DFT results

Compound & Space group & Case & Method & Mean nearest-neighbour (NN) spacing [Å] & Distance from copper to the closest atom in its first coordination shell [Å] & d_max from Cu to its first coordination shell [Å] \\
\hline
beta-Cu2HgI4 & I-42m & +2.4% uniaxial strain along [110], other dimensions held & GGA-PBE & 2.681 & 2.640 & 2.654 \\